Calculated properties

When the band of the torsion of OH bonded to Si (mixed with the rock of CH2 bonded to C and N; the higher in wavenumber of 2 such; one mode per cell) at the reacting site after the step O-H* + SiMe3(NC4H8) → O-SiMe2(NC4H8)* + CH4 on a-SiO2 surface at a coverage of 4.1 OH/nm² (cell covering 1.5 square nanometres) is calculated with r2SCAN+rVV10 (remark: not checked against measurements; one small patch, and a learned potential made the glass; the product may have lower forms), the infrared intensity (per cell, field normal to the surface) is 15 km/mol.